Compound & Symmetry & System & Method & Remark & Result \\
\hline
amorphous InGaZnO4 & - & In atom (bonded to 5 O; 3.21 Å from the defect) at interstitial H (charge -1; as a hydroxyl; nearest metals Ga at 2.5 Å, Ga at 2.7 Å, In at 2.7 Å, Zn at 2.7 Å and Ga at 2.8 Å) & HSE06 on r2SCAN geometries & such values missed their lab check, which had only other elements; a learned potential made the glass; it may ionize in a larger cell; metals trap two of the electrons, and in HSE06 such forms are almost never as stable as charge +1; includes a lasting rearrangement of the glass & quadrupole coupling C_Q of ¹¹⁵In 274 MHz \\
amorphous SiO2 with 4.1×10¹⁴ OH/cm² & - & ethanethiol adsorbed, simulation cell cross-section 1.45 nm² & transition-state theory on ωB97M-V//r2SCAN+rVV10 & not checked against measurements; one patch of a glass that a learned potential made; the slab has a lower form & Arrhenius activation energy of molecular desorption (250 °C) 0.68 eV; log10 of the rate constant of molecular desorption in s⁻¹ (150 °C) 8.0; log10 of the rate constant of molecular desorption in s⁻¹ (250 °C) 9.6; log10 of the rate constant of molecular desorption in s⁻¹ (350 °C) 10.6; log10 of the rate constant of molecular desorption in s⁻¹ (450 °C) 11.3 \\
Al3V(213) surface & I4/mmm, #139 & outer planes as cut: Al/Al/Al/V at depths of 0.0/0.4/0.7/1.1 Å, axes: 3.8 × 3.8 × 8.3 Å & rev-vdW-DF2 & not checked against measurements & surface energy (at mid-range chemical potentials) 1.86 J/m²; surface energy (Al-poor limit) 1.96 J/m²; surface energy (Al-rich limit) 1.76 J/m² \\
gaseous AlH2Br & - & name: bromodihydridoaluminium & ωB97M-V without VV10//ωB97X-D3(BJ) & not checked against measurements & mean static electronic polarizability 7.46 Å³ \\
gaseous RhH(CH3O)(acac)(CO) & - & acac: acetylacetonate & ωB97X-D3(BJ) & a species has a lower, rearranged form & dipole moment 4.29 D \\
δ-ZnCl2 (100) slab & - & reaction Zn* + 2 Cl* + HCOOH(g) → Zn vacancy + ZnCl(HCOO)(g) + HCl(g) at a top Zn atom (originally bonded to 4 Cl), 1.82 nm^2 surface supercell & RPBE//r2SCAN+rVV10 & r2SCAN+rVV10 missed its lab check on which materials etch & overall reaction energy per atom removed 1.74 eV \\
SiO2 on Si0.75Ge0.25(110) strained to Si & - & Si atom (bonded to 4 Si at 2.33 to 2.35 Å; 2.9 Å into the Si0.75Ge0.25 from the interface) in a stack & HSE06 ΔSCF & atoms' shifts narrowly missed their lab check; one small model of the interface; the frozen core made Si's shifts 12% too large in test molecules & core-level Si 2p binding-energy shift (relative to the mean line inside the Si0.75Ge0.25) -0.13 eV \\
zinc-blende SiGe & F-43m & interstitial H next to interstitial O, an ordered alloy, charge -1, Cs symmetry, local vibrational mode: the 4th highest of 8, a bend or wag of H across its bond to Si & r2SCAN meta-GGA & - & harmonic wavenumber 787 cm-1; harmonic wavenumber (D in place of the defect's H) 570 cm-1; harmonic wavenumber (³⁰Si in place of ²⁸Si at a Si 1.60 Å from the defect's H) 786 cm-1 \\
reaction AlH2(Me-amd)* → AlH(Me-amd)* + H* on Al-terminated θ-CuAl2(001) & - & Me-amd: N,N'-dimethylacetamidinate & rev-vdW-DF2 & this method missed its lab check & activation barrier from the adsorbed reactant 0.67 eV; energy of the transition state relative to the gas-phase reactant -1.50 eV \\
CHOH* → COH* + H* on the Si-terminated NiSi2(111) surface & - & - & rev-vdW-DF2 & - & C-H distance in the transition state (breaking bond) 1.76 Å; magnitude of the transition state's imaginary frequency (rigid slab) 858 cm-1; net Bader charge on the adsorbate in the transition state -1.17 e; zero-point correction to the forward barrier -0.17 eV \\
Mo(110), with half a layer of O in threefold hollows (2×1) & - & surface Mo atom (bonded to 2 O and 10 Mo, and to Cl of the adsorbate; 1.1 Å below the adsorbate-free surface's top heavy atom) beside adsorbed atomic Cl, coverage 0.89 per nm² & r2SCAN on r2SCAN+rVV10 geometries & - & Bader charge of Mo (ground state) 0.73 e; Bader charge of Mo (with the core hole, counting its charge) 0.27 e \\
ligand redistribution MoI4(g) + Si2H6(g) → MoHI3(g) + SiH3SiH2I(g) & - & - & PBE0-D3(BJ)//ωB97X-D3(BJ) & not checked against measurements & reaction enthalpy at 298 K 50.6 kJ/mol \\
monoclinic (P21/c) ZrO2 with Mg on 3.12% of the cation sites and compensating vacancies on 1.56% of the O sites & - & clamped to the polar phase's (001) plane at +3% biaxial strain, in its own lowest orientation, one quasi-random Zr31MgO63 cell & r2SCAN meta-GGA & not checked against measurements & energy relative to the polar Pca21 film -106.3 meV per formula unit \\
the gas-phase reaction Nb(CH3)3Cl2 → Nb(CH3)Cl2 + C2H6 & - & - & r2SCAN+rVV10//PBE0-D3(BJ) & not checked against measurements & reaction enthalpy at 298 K 99.9 kJ/mol \\
amorphous In-Ga-Zn oxide (In:Ga:Zn = 10:1:1) & - & In atom (bonded to 6 O; to 5 O without the defect; 3.64 Å from the defect) at an O vacancy holding two H (charge 0; as two H on metals; the missing O was bonded to 3 In and 1 Zn; nearest metals In at 2.1 Å, In at 2.2 Å, Zn at 2.3 Å, In at 3.1 Å and In at 3.2 Å) & r2SCAN meta-GGA & such values missed their lab check, which had only other elements; a learned potential made the glass & quadrupole coupling C_Q of ¹¹⁵In 249 MHz; field-gradient asymmetry η 0.33 \\
coherent Mo/ZrN(100) film-substrate system, with Mo strained to the bare substrate & - & 1 ML coverage & r2SCAN+rVV10 & - & work function 3.65 eV; shortest distance from the first layer to substrate N 2.05 Å; Bader charge per atom of the first layer -0.07 e; magnitude of the top layer's Hirshfeld spin moment per atom 1.98 μB; top layer's d-band centre relative to the Fermi level 0.10 eV \\
amorphous In-Ga-Zn oxide (In:Ga:Zn = 2:1:3) & - & H atom (neighbours Zn at 1.61 Å (which has 3 O), In at 2.11 Å (5 O), In at 2.33 Å (4 O); nearest O at 2.73 and 2.84 Å) at an O vacancy holding one H (charge -1; as H on metal; the missing O was bonded to 2 In and 1 Zn; nearest metals Zn at 1.8 Å, In at 2.1 Å, In at 2.3 Å, In at 3.3 Å and In at 3.4 Å) & LAK on r2SCAN geometries & such values missed their lab check, which had only other elements; a learned potential made the glass; metals trap two of the electrons, and in HSE06 such forms are almost never as stable as charge +1; includes a lasting rearrangement of the glass & quadrupole coupling C_Q of ²H 0.054 MHz; field-gradient asymmetry η 0.56 \\
Zn_Sn substitutional impurity in free-standing monolayer SnS with a puckered honeycomb lattice & - & - & rev-vdW-DF2 & a lower bound, as the guest's own compounds aren't counted; not checked against measurements & formation energy when neutral (Sn-rich, with Zn from hcp Zn) 0.04 eV; formation energy when neutral (S-rich, with Zn from hcp Zn) -0.79 eV \\
bare, unpassivated (0001) surface of the α polymorph of Al2O3 & - & surface Al atom (bonded to 3 O, and to Cl of the adsorbate; 0.3 Å above the adsorbate-free surface's top heavy atom) beside intact adsorbed SiHCl3, adsorbed at a surface density of 0.73 × 10¹⁴ per cm² & r2SCAN on r2SCAN+rVV10 geometries & at best metastable, as a reacted form is lower; a bond of the surface opens & Bader charge of Al (ground state) 2.46 e; Bader charge of Al (with the core hole, counting its charge) 2.90 e \\
cyclo[CCH(O)CHCHCH]_ads → cyclo[CCCH(O)CHCH]_ads + H_ads at the ruthenium (10-15) surface & - & - & rev-vdW-DF2 & - & C-H distance in the transition state (breaking bond) 1.60 Å; magnitude of the transition state's imaginary frequency (rigid slab) 839 cm-1; net Bader charge on the adsorbate in the transition state -1.22 e; zero-point correction to the forward barrier -0.16 eV \\
ALD surface step CH3OH* + Cl* → CH3O* + HCl* on Ir(111) with 7.8 nm⁻² of preadsorbed Cl & - & cell cross-section 1.03 nm^2 & rev-vdW-DF2 & this method missed its lab check on clean surfaces' barriers; the barrier may be too high, as the path starts above the reactants' lowest state; the layer rearranges into a higher form than its reference, and a lower one may exist; the search may have missed a lower arrangement of the layer; it binds differently on the clean surface & energy of the transition state less that on the clean surface, both relative to the gas 0.89 eV \\
In-Ga-Zn oxide (amorphous, 4:2:3 metal atomic ratio) & - & 12 O atoms (those within 4 Å of the defect) at an O vacancy holding one H (charge -1; as H on metal; the missing O was bonded to 3 In and 1 Zn; nearest metals In at 2.2 Å, In at 2.2 Å, Zn at 2.3 Å, In at 2.3 Å and Ga at 3.2 Å) & r2SCAN meta-GGA & not checked against measurements; a learned potential made the glass; it may ionize in a larger cell; metals trap two of the electrons, and in HSE06 such forms are almost never as stable as charge +1; without the cell's charged background, about 0.2 eV higher per unit of positive charge & mean initial-state O 1s binding-energy shift (relative to the same atoms without the defect) 0.01 eV \\
anosovite-type Ta3N5 & - & Na-for-Ta substitution, Wyckoff 4c, CN = 6 (N), d_avg = 2.08 Å & r2SCAN meta-GGA & - & distance from the Na atom to its nearest neighbour, N (charge 0) 2.19 Å; displacement of the Na atom from the lattice site (charge 0) 0.11 Å \\
ZrO2:Ce in the polar orthorhombic phase at 12.5% cation substitution, the dopants filling adjacent (010) cation planes in turn & - & unstressed Zr28Ce4O64 supercell, single-domain, long axis labelled 1, positive 3 along the polarization relative to the fluorite parent phase & DFT-LDA & not checked against measurements & elastic constant C44 78 GPa; elastic constant C55 81 GPa; elastic constant C66 111 GPa \\